First-principles data

With transition-state theory on r2SCAN+rVV10, we obtain for the reaction Si-F + H2S → Si-SH + HF of one molecule with one Si-F bond in fluorinated silica glass (SiOF) at 7 at.% F (simulated as Si₃₆F₈O₆₈) (at one typical bond of length 1.58 Å, where the Si under attack is bound to F at 1.58 Å and three O at 1.61, 1.61 and 1.61 Å, and the departing F to 1 Si) (remark: not checked against measurements; the glass is a bond-switching model; no tunnelling or back reaction) a decadic logarithm of the kinetic prefactor in s⁻¹ with the zero-point vibrational term at 25 °C of 14.2, an intrinsic rate constant at 400 °C with the molecule in place at the bond (log10 of the value in s⁻¹) of 5.7, a reaction rate per bond at 400 °C in equilibrium with a gas reservoir at 1 bar (log10 of the value in s⁻¹) of -8.6, a decadic logarithm of the kinetic prefactor in s⁻¹ with the zero-point vibrational term at 400 °C of 13.4, an intrinsic rate constant at 900 °C with the molecule in place at the bond (log10 of the value in s⁻¹) of 8.7 and a reaction rate per bond at 900 °C in equilibrium with a gas reservoir at 1 bar (log10 of the value in s⁻¹) of -2.7.
With rev-vdW-DF2//r2SCAN+rVV10, we obtain for the reaction N(surface) + 3 HF(g) → 3 F(surface) + NH3(g) on GaN(101̄0) bearing one F on each top Ga and one H on each top N, with 3.0 × 10¹⁴ N cm⁻² replaced by 3 F each (cell area 0.99 nm²) (remark: not checked against measurements; a rebuilt layer, which a real surface needn't reach) a mean reaction energy between zero coverage and this coverage of -1.25 eV and a coverage-averaged reaction energy, 2.0 nm⁻² → this coverage of -1.57 eV.
Calculations on the ligand transfer F* + SiCl3(CH3) → Cl* + SiFCl2(CH3), which hands Cl to a top Zn atom (originally bonded to 5 F) on ZnF₂(110) (cell area 1.65 nm²) with ωB97M-V//r2SCAN+rVV10 (remark: r2SCAN+rVV10 missed its lab check on barriers; a more strongly bound state lies off this path) yield an overall activation energy with desorption included, taken as the largest climb from any state to a later one of 0.74 eV.
With r2SCAN-D4//ωB97X-D3(BJ), we obtain for the vapor-phase conversion of SiH(CH₃)₃ and NH₂ into SiH(CH₂)(CH₃)₂ and NH₃ by an abstraction mechanism (remark: the same calculation in ωB97M-V missed its lab check on activation energies) an enthalpy of the doublet transition state relative to the separated reactants at 298 K of 11.2 kJ/mol.
Calculations on the Zn-H pair (Zn_In–Hᵢ) in bixbyite indium oxide (In site with O coordination number 6 and average bond distance 2.19 Å, supercell moment 1 μB for charge +1, 0 μB for charge 0, metastable atomic arrangement for charge 0) with HISS (remark: such values missed their lab check) yield a relaxation energy in charge state +1, from the equilibrium geometry of charge state 0 of 1.09 eV, a mean number of phonons emitted (Huang–Rhys factor) on relaxing in charge state +1 from the charge 0 geometry of 35, an effective harmonic phonon energy of the q = +1 potential energy curve in the +1/0 configuration coordinate diagram of 27 meV, a relaxation energy in charge state 0, from the equilibrium geometry of charge state +1 of 1.36 eV, a mean number of phonons emitted (Huang–Rhys factor) on relaxing in charge state 0 from the charge +1 geometry of 41 and an effective harmonic phonon energy of the q = 0 potential energy curve in the +1/0 configuration coordinate diagram of 30 meV.
Calculations on the etch step (*Ge)2(*GeCl)GeCl + HF(g) → (*Ge)2GeClF + *GeHCl (HF breaking the Ge-Ge dimer bond) on Cl-terminated Ge(100)-(2×1) (one Cl per dimer atom) (in-plane cell area of 1.28 nm²) with rev-vdW-DF2//r2SCAN+rVV10 (remark: r2SCAN+rVV10 missed its lab check on barriers) yield a reaction barrier measured from the adsorbed initial state of 1.39 eV and an effective barrier (largest energy rise from an earlier to a later state along the pathway) of 1.39 eV.
With r2SCAN with semicore states, we obtain for a Ga atom (bonded to 4 O at 1.85 to 1.88 Å) (the lower in coupling of 2 such) in amorphous In-Ga oxide (In:Ga = 1:5) (defect-free, quenched sample 5) (remark: such values missed their lab check; a learned potential made the glass) a ⁷¹Ga quadrupole coupling constant (C_Q) of 7.4 MHz.
Calculations on the band of the O-H stretch of weakly hydrogen-bonded OH bonded to three La (2 modes per cell) at the reacting site after the step O-H* + MoO2Cl2 → O-MoO2Cl* + HCl on hydroxylated hexagonal La₂O₃(0001) at a coverage of 10.0 OH per nm² (simulation cell of 1.2 nm²) with rev-vdW-DF2 (remark: not checked against measurements; one of several forms of this termination; the product may have lower forms) yield a surface-normal component of the infrared intensity per cell of 33 km/mol.
Calculations on the As-C pair (As_Si–C_O) in alpha-quartz silica [P3₂21, no. 154] (spin state with total moment 1 μB for defect charge +2 and 0 μB for defect charge +1) with HSE06 + one-dimensional multiphonon theory (remark: it has rearranged away from the named sites; the same atoms are lower as another defect; the repulsion is overstated; such values missed their lab check badly, and real capture can be far faster) yield a σp (direct multiphonon, 300 K, q = +1) of 4e-24 cm², a σp (direct multiphonon, 450 K, q = +1) of 7.4e-23 cm², a hole capture coefficient Cp at 300 K by direct multiphonon capture, initial charge state +1 of 2.3e-17 cm³/s and an Ea(σp) near 300 K, q = +1 before capture of 0.20 eV.
Calculations on polar orthorhombic ZrO₂ (space group Pca2_1) with 12.5% of the cations replaced by La and 6.25% by W (zero external stress, random alloy modelled by one Zr₂₆La₄W₂O₆₄ SQS) with GGA-PBEsol (remark: not checked against measurements) yield a calculated electronic band gap (counting any defect levels) of 2.53 eV.
Calculations on a Zn atom (neighbours O at 1.98, 2.02, 2.02 and 2.49 Å; H at 1.71 Å; nearest metal Zn at 3.12 Å; 1.71 Å from the defect) at interstitial H (charge -1; as H on metal; nearest metals Zn at 1.7 Å, In at 1.9 Å, In at 2.8 Å, Zn at 2.8 Å and Zn at 2.9 Å) in amorphous In-Zn-O with In:Zn = 1:5 with LAK ΔSCF on r2SCAN geometries (remark: not checked against measurements; a learned potential made the glass; usually not the lowest form at this charge; without the cell's charged background, about 0.2 eV higher per unit of positive charge) yield a Zn 2p core-level shift (CLS) from the mean Zn binding energy in the pristine film of -0.27 eV.
Calculations on an ordered monolayer of the sulfonic acid C18H38O3S (R-SO3H → RSO3* + H*, R = octadecyl, H* on a surface anion) on clean rutile GeO₂(110) with rev-vdW-DF2 (remark: this kind of calculation missed its lab check; sensitive to the slab's thickness; at one density or more, not every molecule is bonded to the surface; at one density or more, protons moved, so the layer isn't quite the equation's product) yield a packing density with the lowest energy per molecule among 2.8, 3.74 and 4.2 of 2.80 molecules/nm².